Computed values

compound	case	theory	remark	result
rhodium at the Σ3 (110) twist boundary in body-centered cubic molybdenum	one solute atom per 0.84 nm²	GGA-PBEsol	only its sign in r2SCAN was checked against measurements	Rice-Wang change in work of separation per solute atom, solute left in its as-cleaved position (negative if embrittling) -0.38 eV
Re impurity at the Σ5 (210)[001] symmetric tilt grain boundary in face-centered cubic Cu	one solute atom per 0.86 nm²	r²SCAN	only its sign was checked against measurements	ΔW_sep per solute atom (Rice-Wang), solute at the most stable site of either fracture surface, negative for embrittlement -0.20 eV; ΔW_sep (solute at its lowest-energy fracture-surface site) -0.04 J/m2